{"formula": "Ir(CH₂CHCH₂)(CO) adsorbed on the Ir (111) facet", "xc": "optB88-vdW//rev-vdW-DF2", "remark": "the same calculation in rev-vdW-DF2 missed its lab check", "formation energy w.r.t. Ir(s) + CH₄(g) + H₂O(g) + H₂(g) [eV]": 3.48}
{"formula": "a-InGaZnO (In:Ga:Zn = 1:2:1)", "case": "Ga atom (bonded to 4 O; to 5 O without the defect; 2.62 Å from the defect) at an O vacancy (charge 0; the missing O was bonded to 3 Ga; nearest metals Ga at 1.5 Å, Ga at 1.7 Å, Ga at 2.6 Å, Ga at 3.4 Å and Zn at 3.4 Å)", "xc": "r²SCAN", "remark": "not checked against measurements; a learned potential made the glass; with the core hole its sign may differ", "Ga 1s binding energy shift in the initial-state approximation, relative to the Ga mean in the pristine film [eV]": -0.31, "change in the atom's initial-state Ga 1s binding energy on introducing the defect [eV]": -0.01}
{"formula": "SiClF₂* ⟶ SiClF* + F* at the Si-terminated (011) facet of RhSi (MnP structure type, lattice constants b < a < c)", "xc": "rev-vdW-DF2", "remark": "not checked against measurements", "reaction energy with each species adsorbed separately [eV]": -0.35}
{"formula": "decomposition of adsorbed CuO(acac) to adsorbed Cu(acac) and an adsorbed O atom on Cu(111)", "case": "acac: acetylacetonate", "xc": "r²SCAN+rVV10//rev-vdW-DF2", "remark": "this method puts whole depositions too far uphill", "reaction energy with each species adsorbed separately [eV]": 0.27}
{"formula": "a-InGaZnO (In:Ga:Zn = 5:1:3)", "case": "O atom (bonded to 3 In; 2.70 Å from the defect) at interstitial H (charge -1; as a hydroxyl; nearest metals Zn at 2.6 Å, In at 2.6 Å, Zn at 3.0 Å, In at 3.0 Å and In at 3.2 Å)", "xc": "r²SCAN", "remark": "not checked against measurements; a learned potential made the glass; it may ionize in a larger cell; metals trap two of the electrons, and in HSE06 such forms are almost never as stable as charge +1; includes a lasting rearrangement of the glass; without the cell's charged background, about 0.2 eV higher per unit of positive charge; with the core hole its sign may differ", "O 1s binding energy shift in the initial-state approximation, relative to the O mean in the pristine film [eV]": -0.09, "change in the atom's initial-state O 1s binding energy on introducing the defect [eV]": 0.07}
{"formula": "gaseous ZrCl3(OSiMe3)⁻", "case": "doublet, anion of: trichloro(trimethylsiloxo)zirconium", "xc": "ωB97X-D3(BJ)", "Hirshfeld charge on Zr [e]": 0.43, "min. signed Hirshfeld charge on one Cl atom [e]": -0.36, "maximum Hirshfeld atomic charge q_max(Cl) [e]": -0.33, "Hirshfeld charge on the trimethylsiloxo ligand [e]": -0.39, "Hirshfeld spin population on the Zr atom": 0.84, "spin population (Hirshfeld) of each chlorine atom": 0.04}
{"formula": "m-ZrO₂(1̄11) hydroxylated with 4.5 bridging OH nm⁻²", "case": "reaction HfCp2Me2 → Hf(C5H5)2Me* + Me* (HfCp2Me2 = bis(cyclopentadienyl)dimethylhafnium), 1.33 nm² supercell", "xc": "ωB97M-V//r²SCAN+rVV10", "remark": "not checked against measurements", "E(adsorbed products) − E(separated reactants), with the surface annealed [eV]": -1.40}
{"formula": "ordered PbZr₀.₅Ti₀.₅O₃", "sg": "#160", "case": "N_{O} center, Wyckoff site 9b, coordinated by 1 Zr, 1 Ti and 1 Pb at an average distance of 2.19 Å, chemical potentials set to those of the pure elements", "xc": "HSE06", "remark": "not checked against measurements", "formation energy with the Fermi level at midgap [eV]": 4.18, "energetically most favorable charge state, Fermi level halfway between VBM and CBM [e]": -1, "defect formation energy at the valence band maximum (q = +4) [eV]": -0.41, "defect formation energy at the valence band maximum (q = -1) [eV]": 6.14}
{"formula": "gaseous InF2(NH2)", "case": "name: amidodifluoroindium", "xc": "ωB97M-V//ωB97X-D3(BJ)", "contribution of indium 5s atomic orbitals to the molecular orbital holding the excess electron in the relaxed anion [%]": 41, "contribution of indium 5p atomic orbitals to the molecular orbital holding the excess electron in the relaxed anion [%]": 25, "contribution of fluorine 2p atomic orbitals to the molecular orbital holding the excess electron in the relaxed anion [%]": 12, "contribution of nitrogen 2p atomic orbitals to the molecular orbital holding the excess electron in the relaxed anion [%]": 9, "contribution from outside the free atoms' occupied shells to the extra electron's orbital in the optimised anion [%]": 8, "excess-electron orbital RMS radius (optimised anion) [angstrom]": 1.9}
{"formula": "pair of neutral K and Nb atoms in vacuum", "case": "b = 0 trajectory on the lowest electronic state found, as a function of relative translational energy", "xc": "scalar-relativistic CCSD(T)", "remark": "not checked against measurements", "distance of closest approach at 10 eV [angstrom]": 1.650, "distance of closest approach at 30 eV [angstrom]": 1.371, "distance of closest approach at 100 eV [angstrom]": 1.064, "distance of closest approach at 300 eV [angstrom]": 0.813, "distance of closest approach at 1000 eV [angstrom]": 0.562, "distance of closest approach at 3000 eV [angstrom]": 0.3841}
{"formula": "the gas-phase dissociation ZnEt(SiMe3) → ZnEt + SiMe3", "xc": "PBE0-D3(BJ)//ωB97X-D3(BJ)", "remark": "not checked against measurements", "dissociation energy at 0 K [eV]": 2.71}
{"formula": "gas-phase ligand exchange Ru(Me-amd)2(CO)2 + SiH2Cl2 → Ru(Me-amd)Cl(CO)2 + SiH2ClN(C(CH3)(NCH3))(CH3)", "case": "Me-amd: N,N'-dimethylacetamidinate", "xc": "transition-state theory with Eckart tunneling on PW6B95-D3(BJ)//ωB97X-D3(BJ)", "remark": "not checked against measurements; overstated, as the saddle lies below the reactants", "log10 k at 100 °C (high-pressure limit, k in cm³ molecule⁻¹ s⁻¹)": -18.6, "log10 k at 200 °C (high-pressure limit, k in cm³ molecule⁻¹ s⁻¹)": -18.2, "log10 k at 300 °C (high-pressure limit, k in cm³ molecule⁻¹ s⁻¹)": -17.8, "log10 k at 400 °C (high-pressure limit, k in cm³ molecule⁻¹ s⁻¹)": -17.6}
{"formula": "monolayer MoS₂", "case": "one impact of a neutral 50 eV Ar atom, incident along the normal, aimed at a point 0.1 Å from the highest atom, which is S, on a line that passes 0.10 Å from S at the top and 1.73 Å from Mo 1.6 Å below the top, slab at 0 K, at the moment of the greatest force on the projectile", "xc": "RPBE on r²SCAN geometries", "remark": "not checked against measurements; one trajectory, not a mean", "potential energy V (zero for the slab at rest with the projectile far away) [eV]": 24.02}
{"formula": "amorphous In-Ga-Zn oxide (In:Ga:Zn = 1:1:2)", "case": "Zn atom (neighbours O at 2.02, 2.04, 2.04 and 2.13 Å; H at 1.67 Å; nearest metal Zn at 2.82 Å; 1.66 Å from the defect) at interstitial H (charge -1; as H on metal; nearest metals Zn at 1.7 Å, In at 1.9 Å, Zn at 2.3 Å, Zn at 2.9 Å and Ga at 3.1 Å)", "xc": "r²SCAN", "remark": "not checked against measurements; a learned potential made the glass; usually not the lowest form at this charge; includes a lasting rearrangement of the glass; without the cell's charged background, about 0.2 eV higher per unit of positive charge; with the core hole its sign may differ", "Zn 1s binding energy shift in the initial-state approximation, relative to the Zn mean in the pristine film [eV]": 0.30, "change in the atom's initial-state Zn 1s binding energy on introducing the defect [eV]": 0.08}
{"formula": "polar orthorhombic (Pca21) Hf0.5Zr0.5O2 with Gd on 6.25% of the cation sites and compensating vacancies on 1.56% of the O sites", "case": "clamped to the polar phase's (001) plane at -3% biaxial strain, in its own lowest orientation, one quasi-random Hf15Zr15Gd2O63 cell", "xc": "r²SCAN+rVV10", "ECN of Gd": 6.3, "average bond length of Gd [angstrom]": 2.285, "ECN of Hf": 6.7, "average bond length of Hf [angstrom]": 2.123, "ECN of Zr": 6.6, "average bond length of Zr [angstrom]": 2.133}
{"formula": "the gas-phase dissociative ionization e⁻ + Ta(NEtMe)3 → Ta(NEtMe)2⁺ (rearranged) + NEtMe + 2 e⁻", "xc": "PBE0-D3(BJ)//ωB97X-D3(BJ)", "remark": "not checked against measurements; a ground state's spin is unsure", "Eth (thermochemical, 0 K) [eV]": 8.86}
{"formula": "amorphous indium-zinc oxide (5:1 In:Zn)", "case": "In atom (neighbours O at 2.05, 2.07, 2.16, 2.17 and 2.22 Å; nearest metal Zn at 2.91 Å; 4.12 Å from the defect) at interstitial H (charge 0; as H on metal; nearest metals Zn at 1.7 Å, In at 2.1 Å, In at 3.0 Å, In at 3.1 Å and In at 3.2 Å)", "xc": "LAK on r²SCAN geometries", "remark": "a learned potential made the glass; the structure isn't a minimum in HSE06; this form is never the stable one in HSE06", "s-orbital spin population in the atom's PAW sphere [electrons]": -0.002, "p-projected spin density integrated over the atomic PAW sphere [electrons]": 0.000, "local d spin magnetization in the PAW sphere [electrons]": 0.000}
{"formula": "cation-deficient wurtzite GaN with 6.25% of cation sites vacant to compensate Zr on 18.8% of cation sites", "case": "zero stress, single Ga₃₆Zr₉N₄₈ SQS, homogeneous polarization switching via the nonpolar h-BN-like phase", "xc": "LDA", "remark": "not checked against measurements; includes an atom's hop to another site", "polarization reversal barrier [meV per formula unit]": 286.4, "ΔE between final and initial polarization states, E_final − E_initial, with dopants kept on their original sites [meV per formula unit]": 5.2, "spontaneous polarization Ps (half the switched charge along c) [μC/cm2]": 124.9}
{"formula": "nitrogen substituting for oxygen in amorphous indium gallium zinc oxide (In:Ga:Zn = 1:4:1)", "case": "O site originally coordinated by three Ga atoms at 1.80, 1.81 and 2.03 Å", "xc": "r²SCAN", "remark": "a learned potential made the glass; not checked against measurements, and a related check on crystals missed; the RPA puts such levels lower in energy; one site in one model; includes a lasting rearrangement of the glass", "(+/-) defect level below the bottom of the conduction band [eV]": 0.46}
{"formula": "(0001) face of 4H-SiC with a single OH on every outermost silicon", "case": "reaction O-H* + MoF6 → O-MoF5* + HF, 0.98 nm² supercell", "xc": "optB88-vdW//r²SCAN+rVV10", "remark": "r2SCAN+rVV10 missed its lab check on barriers; a higher saddle may lie on the way; an electron probably moves on adsorption; on the hexagonally stacked one of this polytype's two terraces", "activation barrier from the adsorbed state [eV]": 0.33}
{"formula": "unsupported (010) nanosheet comprising 6 cationic layers of antipolar Pbca-Hf₀.₅Zr₀.₅O₂", "case": "indexed with a = 10.0 Å, b = 5.2 Å, c = 5.1 Å, alternating Hf/Zr layers, coverage of 2 H₂O per 51 Å² surface cell on each side", "xc": "r²SCAN+rVV10", "remark": "not checked against measurements; sensitive to the arrangement of H", "absolute difference in E_vac between the top and bottom surfaces [eV]": 0.26, "ionization potential change ΔI compared with the bare slab (bulk valence band top to vacuum level, both faces averaged) [eV]": -1.44}
{"formula": "InGaZnO₄ in a low-density amorphous state at 5.24 g/cm³", "case": "Zn atom (bonded to 5 O at 1.91 to 2.21 Å), sample 1, generated by quenching, no defect introduced", "xc": "LAK on r²SCAN geometries", "remark": "such values missed their lab check; a learned potential made the glass", "C_Q(⁶⁷Zn) [MHz]": -28.2}
{"formula": "CF₂ adsorbed on an α-cristobalite SiO₂(101) slab carrying 4.9 F per nm²", "case": "molecular adsorption, coverage 0.61 nm⁻²", "xc": "r²SCAN+rVV10", "remark": "at best metastable, as a reacted form is lower in r2SCAN+rVV10", "surface deformation energy [eV]": 0.01, "E_def(adsorbate) [eV]": 0.00, "interaction energy of adsorbate and substrate frozen in their adsorbed geometries [eV]": -0.26, "nonlocal vdW term of the adsorption energy [eV]": -0.11, "ΔE_ZPE on adsorption [eV]": 0.02, "highest harmonic wavenumber of the adsorbate [cm^-1]": 1230}
{"formula": "interstitial La in amorphous TiO₂", "case": "q = +3, cell-to-cell mean", "xc": "r²SCAN", "remark": "not checked against measurements; a learned potential made the glass; a lower path may be missing", "activation barrier for moving 10 Å from the ground-state site [eV]": 4.47}
{"formula": "the gas-phase ion-pair formation e⁻ + TeF3 → TeF2⁺ + F⁻ + e⁻", "xc": "CCSD(T)//ωB97X-D3(BJ)", "remark": "not checked against measurements", "Eth (thermochemical, 0 K) [eV]": 9.11}
{"formula": "a-InGaZnO (In:Ga:Zn = 2:1:2)", "case": "O atom (bonded to 1 In, 1 Ga and 2 Zn; 2.85 Å from the defect) at an O vacancy holding one H (charge +1; as H on metal; the missing O was bonded to 1 In, 1 Ga and 1 Zn; nearest metals Ga at 1.6 Å, Zn at 2.0 Å, In at 2.4 Å, Zn at 3.5 Å and Zn at 3.7 Å)", "xc": "r²SCAN", "remark": "such values missed their lab check; a learned potential made the glass", "¹⁷O NMR quadrupolar coupling parameter C_Q [MHz]": -3.02, "quadrupole asymmetry parameter η": 0.19}
{"formula": "acid-assisted Si–Cl hydrolysis of SiH₃-Cl in water (acid: H₃O⁺)", "case": "3 additional explicit H₂O, etchant at 1 mol L⁻¹, associative reaction path", "xc": "B3LYP-D4/C-PCM", "remark": "this method missed its lab check; probably too high, as the hydronium must stay beside the bond", "ΔG at 25 °C from the lower to the upper of the two points defining the ωB97M-V barrier [kJ/mol]": 67.1}
{"formula": "a-Al₂O₃ with an OH site density of 7.2 sites/nm²", "case": "reaction O-H* + Mo(PhEt)2 → O-Mo(PhEt)(PhEt·H)* (Mo(PhEt)2 = bis(ethylbenzene)molybdenum), 2.22 nm² supercell", "xc": "rev-vdW-DF2//r²SCAN+rVV10", "remark": "not checked against measurements; one patch of a glass that a learned potential made; other bonds change too; the slab has a lower form", "E(adsorbed products) − E(separated reactants), with the surface annealed [eV]": -0.82}
{"formula": "surface reaction BN(C(CH₃)(NCH₃))(CH₃)(ads) → Me-amd(ads) + B(ads) on Rh(111)", "case": "Me-amd: N,N'-dimethylacetamidinate", "xc": "rev-vdW-DF2", "remark": "this method missed its lab check", "energy barrier for the surface reaction from the adsorbed initial state [eV]": 1.44}
{"formula": "isolated Ni atom on suspended pristine graphene", "case": "relaxed adsorption geometry", "xc": "r²SCAN+rVV10", "net atomic charge of Ni from Bader analysis [e]": 0.49, "μ_Ni (Hirshfeld) [μ_B]": 0.00, "total magnetisation [μ_B]": 0, "shortest nickel–carbon distance [angstrom]": 2.09}
{"formula": "surface-bound cyclo[CH₂CH₂CH₂CHCHCH] on Si-terminated TiSi₂(111) in the C54 structure", "xc": "rev-vdW-DF2", "nearest surface Si distance from adsorbate C [angstrom]": 1.95, "longest C-C bond length in the adsorbate [angstrom]": 1.53}
{"formula": "an O vacancy with added 2 H near the interface of amorphous HfO2 on amorphous InGaZnO4", "case": "5.7 Å into the amorphous HfO2 from interface 1", "xc": "r²SCAN", "remark": "one site in one model; one charge is only metastable; the same calculation in HSE06 missed its lab check", "thermodynamic charge-state transition energy (+2/0) measured from the valence band top of amorphous InGaZnO₄ [eV]": 2.80}